compound & symmetry & theory & max. phonon frequency [1/cm] & phonon band center [1/cm] & T$_D$ derived from the average phonon frequency [K] & largest phonon DOS gap [1/cm] & ZPVE [meV per atom] & constant-volume specific heat capacity at 298 K [J g⁻¹ K⁻¹] \\
\hline
monoclinic KSmP$_4$O$_{12}$ & C2/c, no. 15 & r2SCAN & 1353 & 506 & 972 & 100 & 94.2 & 0.572 \\